DFT results

## monoclinic HfO₂ in P2₁/c, lanthanum substituting for hafnium paired with carbon substituting for oxygen, O site with Hf coordination number 3 and average bond distance 2.08 Å, supercell moment 1 μB for charge +2, 2 μB for charge +1, metastable atomic arrangement for charge +2
HISS results
remark: it has rearranged away from the named sites; one charge is never the lowest (negative U); the host also self-traps holes; from an extrapolated curve; such barriers missed their lab check, and real ones can be far lower
classical hole-capture energy barrier from the crossing of the configuration-coordinate curves, initial charge +1: 0.44 eV

## 4H-SiC, magnesium substituting for silicon paired with a carbon-on-silicon antisite defect, hexagonal and quasi-cubic Si sites, net spin 2 μB at charge 0 and 1 μB at charge -1, metastable configuration at charge -1
HSE06 results
remark: the spin is unsure; from an extrapolated curve; such barriers missed their lab check, and real ones can be far lower
classical electron capture barrier at charge 0 from the configuration coordinate diagram: 2.16 eV
classical hole-capture energy barrier from the crossing of the configuration-coordinate curves, initial charge -1: 0.25 eV

## beta-Ga₂O₃ in C2/m, potassium substituting for gallium, Ga site surrounded by 6 O atoms averaging 2.00 Å away, m_tot(q = -1) = 1 μB, m_tot(q = -2) = 0 μB
HISS results
remark: one charge is never the lowest (negative U); the host also self-traps holes; from an extrapolated curve; such barriers missed their lab check, and real ones can be far lower
classical hole-capture energy barrier from the crossing of the configuration-coordinate curves, initial charge -2: 0.19 eV

## wurtzite AlN in P63mc, interstitial N, net spin 1 μB at charge 0 and 0 μB at charge -1
DD-r²SCAN results
remark: from an extrapolated curve; such barriers missed their lab check, and real ones can be far lower
classical hole-capture energy barrier from the crossing of the configuration-coordinate curves, initial charge -1: 1.91 eV